- Ag2GaBSSe3 (P1): r2SCAN+D3(BJ)-ATM (remark: without LO-TO splitting) highest optical phonon frequency at Γ 603 cm-1
- WSi (P2₁3), constrained to the CrSi lattice: DFT (PBEsol) (remark: without LO-TO splitting) highest optical phonon frequency at Γ 584 cm-1